DFT results

Q: What does GFN1-xTB (tight binding) give for Ge3C4 [C2/m] (remark: doubtful)?
A: The average electron effective mass is 0.65 m_e.

Q: What does DFT-PBEsol give for Bi3NbO7 [C222_1] (biaxially strained by +2.4% in the (010) plane)?
A: The average electron effective mass is 0.59 m_e.

Task: estimate the DFT (r2SCAN) result for CsAs4N3O6 [P6/mmm] (shear strain of +1.8% between the [1-100] and [11-20] directions).
Answer: average electron effective mass 0.44 m_e

Q: What does r2SCAN+D3(BJ) give for HfH2S2 [C2/m] (remark: doubtful)?
A: The average electron effective mass is 0.60 m_e.

Q: What does DFT (LDA) give for CaSb4 [P21/c]?
A: The average electron effective mass is 0.42 m_e.

Q: What does MS-B86bl give for arsenic selenide [C2/m] (under 1.5 GPa pressure)?
A: The average electron effective mass is 0.15 m_e.
In the lab, As2Se3 (phase not stated) at ambient pressure shows an electron mass of 0.36 m_e.

Task: estimate the AM05 result for zinc telluride [P6_422].
Answer: average electron effective mass 0.05 m_e
In the lab, ZnTe (cubic (Td), F-43m) shows an electron mass of 0.12 m_e (single crystal).

Q: What does DFT-PBEsol give for CaGe4O9 [C2] (biaxially strained by -0.5% in the (010) plane)?
A: The average electron effective mass is 0.35 m_e.

Task: estimate the MS2 result for Cs2SiH6 [Fm-3m].
Answer: average electron effective mass 0.45 m_e

Task: estimate the DFT (r2SCAN) result for Na2InBiI6 [R3] (-0.5% biaxial strain in the (0001) plane) (remark: doubtful).
Answer: average electron effective mass 0.61 m_e

Q: What does SOGGA11 give for CH4N2Se [P4/nmm] (under 1 GPa pressure)?
A: The average electron effective mass is 1.05 m_e.

Task: estimate the DFT-PBEsol result for LiNaSO4 [I-4].
Answer: average electron effective mass 0.61 m_e

Task: estimate the LAK result for Mg6TiO8 [Fm-3m] (+2% [001] uniaxial strain, lateral dimensions fixed) (remark: doubtful).
Answer: average electron effective mass 3.23 m_e

Task: estimate the rSCAN result for Sr4Hf3O10 [I4/mmm] (at 5 GPa).
Answer: average electron effective mass 0.50 m_e

Task: estimate the r2SCAN+D3(BJ) result for Ca2USb2O10 [C2/m] (remark: doubtful).
Answer: average electron effective mass 8.34 m_e

Q: What does rMS-RPBEl give for Ba2Mg2Sb3 [C2/m] (remark: doubtful)?
A: The average electron effective mass is 0.45 m_e.

Q: What does r2SCAN+rVV10 give for C6H12N2PdS4 [P-1] (biaxially strained by -3% in the (100) plane) (remark: doubtful)?
A: The average electron effective mass is 7.10 m_e.

Task: estimate the DFT (LDA) result for AgAu3Al4O8 [Imm2].
Answer: average electron effective mass 0.59 m_e

Task: estimate the DFT-PBEsol result for Cd2SeTe [P-4m2].
Answer: average electron effective mass 0.04 m_e

Q: What does DFT (r2SCAN) give for InAl4As4Sb [I-4m2]?
A: The average electron effective mass is 0.14 m_e.

Q: What does DFT (r2SCAN) give for Ag3SO4F [P-43m] (-3.6% (001) biaxial strain, out-of-plane dimension fixed)?
A: The average electron effective mass is 0.43 m_e.

Q: What does LMBJ give for Ga2AsPO6 [R3m]?
A: The average electron effective mass is 0.47 m_e.

Q: What does rev-vdW-DF2 give for C26H10F4S4 [P2_1/c] (under 1 GPa pressure)?
A: The average electron effective mass is 4.15 m_e.

Task: estimate the mBJ result for RbKC2O2 [Cmcm] (+3% uniaxial strain along [010], other dimensions held).
Answer: average electron effective mass 0.73 m_e

Q: What does DFT-PBEsol give for Ta4Ir5P5 [I-4]?
A: The average electron effective mass is 0.37 m_e.

Q: What does DFT-PBEsol give for aluminum tetraoxycarbide [Cmc2_1]?
A: The average electron effective mass is 0.38 m_e.

Task: estimate the TASK result for carbon ditelluride [Pbcn] (remark: doubtful).
Answer: average electron effective mass 0.90 m_e

Task: estimate the DFT (r2SCAN) result for AgCdAlTe3 [Cm] (+1.6% (001) biaxial strain, out-of-plane dimension fixed).
Answer: average electron effective mass 0.12 m_e

Task: estimate the SCAN result for LiLuS2 [R-3m] (biaxially strained by -3% in the (0001) plane).
Answer: average electron effective mass 0.42 m_e

Q: What does DFT-PBEsol give for Cu2B2S3Se [Pc]?
A: The average electron effective mass is 0.43 m_e.

Task: estimate the LMBJ result for disodium tellurate [I4/mmm].
Answer: average electron effective mass 0.84 m_e

Task: estimate the rVV10 result for C5RuSe5 [C2/c].
Answer: average electron effective mass 2.92 m_e